First-principles data

| Crystal | Case | Theory | Remark | C 1s binding energy (referenced to the vacuum level of the adsorbate-free surface, calibrated to one measured line) [eV] |
|---|---|---|---|---|
| α-cristobalite SiO2(101) with 4.9 single silanols per nm² | C atom (in C3H8AlO2; bonded to H, O and 2 C) of the adsorbed product of the step O-AlMe(OiPr)* + H2O → O-Al(OH)(OiPr)* + CH4 (earlier: AlMe2(OiPr) monomer binds at O-H and loses Me as CH4), coverage 0.61 per nm² | HSE06 ΔSCF on r²SCAN+rVV10 geometries | its lab check passed, but had no case like this; the product may have lower forms | 291.77 |